DFT results

## Cs2Pb2Cl3IBr2 in Pmm2
r²SCAN results
harmonic mean of the directional hole effective masses: 0.214 m_e

## Al5Ti3 in Pmmm, Ti_Al (q = 0) (site 2 of 4), 32-site supercell
PBEsol results
average outward relaxation of the first-neighbor shell around the defect: -0.010 Å
maximum host-atom displacement: 0.042 Å